Simulation summary

Be3MgO4 in Pm by GGA-PBEsol -> mean distance from the Mg site to its 4 nearest neighbours 1.894 Å
AgMg2InSe4 in Cm by GGA-PBE -> mean distance from the Mg site to its 4 nearest neighbours 2.606 Å
Cd2Mg3Se2Te3 in Cm by r²SCAN -> mean distance from the Mg site to its 4 nearest neighbours 2.724 Å
Mg2Zn2SSe3 in Pm by r²SCAN -> mean distance from the Mg site to its 4 nearest neighbours 2.509 Å